First-principles data

Q: What does PBE give for a neutral O vacancy (site 8 of 8) in Ba4FeNiO8 (Pc) (28-atom cell)?
A: The mean outward shift of the defect site's first shell of neighbours is 0.210 Å and the largest shift of a host atom is 0.673 Å.

Q: What does PBEsol give for neutral W_Co in NbWCo4 (F-43m) (periodic cell with 24 atoms)?
A: The mean outward shift of the defect site's first shell of neighbours is 0.034 Å and the largest shift of a host atom is 0.104 Å.

Q: What does r2SCAN give for a neutral W vacancy (next to 8 W) in Nb2W3 (I4/mmm) (25-atom cell)?
A: The mean outward shift of the defect site's first shell of neighbours is -0.042 Å and the largest shift of a host atom is 0.043 Å.

Task: estimate the PBEsol result for neutral P_As in In3P2As (P3m1) (periodic cell with 24 atoms).
Answer: mean outward shift of the defect site's first shell of neighbours -0.057 Å and largest shift of a host atom 0.073 Å

Q: What does PBEsol give for neutral Va_F in cesium hexafluorohafnate (P-3) (periodic cell with 27 atoms)?
A: The mean outward shift of the defect site's first shell of neighbours is 0.043 Å and the largest shift of a host atom is 0.100 Å.

Q: What does PBEsol give for a neutral Sn vacancy in ZnSnSb2 (I-42d) (32-atom cell)?
A: The mean outward shift of the defect site's first shell of neighbours is -0.487 Å and the largest shift of a host atom is 0.498 Å.

Task: estimate the PBE+D3(BJ) result for neutral In_Ga (next to 1 Ga and 3 Se) in In2Ga2Se3Te (P1) ((100) biaxial strain ε = +1% (indexed on the ordered crystal's axes), 32 atoms per cell).
Answer: mean outward shift of the defect site's first shell of neighbours 0.158 Å and largest shift of a host atom 0.167 Å

Task: estimate the PBE result for neutral Va_O (5-fold site) in Ba2BiTaO6 (I4/m) (periodic cell with 30 atoms).
Answer: mean outward shift of the defect site's first shell of neighbours 0.095 Å and largest shift of a host atom 0.274 Å